Calculated properties

HSE06 ΔSCF on r2SCAN+rVV10 geometries predicts that a surface O atom (bonded to H and Si, and to Al of the adsorbate; 0.5 Å below the adsorbate-free surface's top heavy atom) beside the adsorbed product of the step O-H* + O-AlMeCl* → (O)2AlCl* + CH4 (earlier: AlMe2Cl monomer binds at O-H and loses Me as CH4) on am-SiO₂ with a surface OH concentration of 4.1 per nm² (θ = 0.69 nm⁻²) (remark: its lab check passed, but had no case like this; one small patch, and a learned potential made the glass; the surface is metastable, as it has a lower form; the product may have lower forms) has an O 1s binding energy (referenced to the vacuum level of the adsorbate-free surface, calibrated to one measured line) of 540.41 eV and an O 1s BE shift from the substrate signal of 2.24 eV.
rev-vdW-DF2 gives Mo(CO)4 adsorbed on Si-terminated hexagonal MoSi2(10-11) a largest Mo-C bond length inside the adsorbate of 2.15 Å and a largest C-O bond length inside the adsorbate of 1.36 Å.